HSE06 on r²SCAN geometries run on amorphous InGaZnO4 of low density (5.53 g/cm³), O atom (neighbours In at 2.11 Å (which has 5 O), In at 2.23 Å (6 O), In at 2.25 Å (6 O), In at 2.33 Å (4 O); 3.52 Å from the defect) at an O vacancy (charge +1; the missing O was bonded to 3 In; nearest metals In at 2.1 Å, In at 2.3 Å, In at 2.4 Å, Ga at 3.6 Å and Zn at 3.7 Å) (remark: not checked against measurements; a learned potential made the glass; this form is never the stable one in HSE06) finished: one-third of the trace of the ¹⁷O hyperfine tensor = -69.0 MHz, smallest-magnitude ¹⁷O A-tensor principal component = -61.4 MHz, ¹⁷O hyperfine principal value (intermediate in magnitude) = -61.6 MHz, ¹⁷O hyperfine principal value (largest in magnitude) = -84.2 MHz